crystal, space group, method, E_f [eV atom⁻¹]
Pb2CdSnS4, Pmm2, r²SCAN, -0.6